Formula, Space group, Case, Theory, Result
monoclinic ordered In0.5Al0.5Sb, "Cm, #8", "+2% [010] uniaxial strain, lateral dimensions fixed", DFT (PBEsol), computed bandgap energy 0.00 eV
cubic AlAgPtRu, "P-43m, #215", -, PET-OMat-S (machine-learned potential), E_form -0.14 eV atom⁻¹
TiVGe2Si2, F222, -, PET-OMAD-S (machine-learned potential), volume 14.0 Å³ per atom
PbP, -, sheet, DFT (PBEsol), mean NN distance 2.623 Å; height difference Δz between the highest and lowest atoms 5.872 Å; a 4.020 Å; b-axis length 24.04 Å; mean distance d_avg of the 4 nearest atoms from the Pb site 2.719 Å